Calculated properties

CuAl2-type iron distannide, ISPIN = 1 by PBEsol → N(E) within ~0.4 eV of EF 1.160 states/eV per atom, energy relative to the ferromagnetically initialized state 182.7 meV per Fe atom
PtZrS4, 2D slab, fixed HfZrS4 cell by r2SCAN+rVV10 → E_vac − E_CBM 5.0 eV
hcp palladium by PBEsol (remark: doubtful) → Fermi velocity averaged over the Fermi surface 2.328 10⁵ m/s
InHF2 [#123] by GW (G0W0 from PBE) → calculated VBM–CBM gap 3.2 eV
ordered Mg0.75Zn0.25Te0.875Se0.125 [#44], under biaxial strain of -2.25% in the (001) plane by PBEsol → electron effective mass m* 0.36 m₀
Sr2ZnH6 [#139] by PBEsol → electron effective mass m* 0.41 m₀
Sr2BiTaO6 [#14], fixed Ca2BiTaO6 cell by r²SCAN → nearest-neighbor distance averaged over all atoms 2.101 Å, mean distance d_avg of the 6 nearest atoms from the Sr site 2.525 Å
monoclinic indium vanadate [#12] by PBEsol → formation enthalpy -2.1 eV atom⁻¹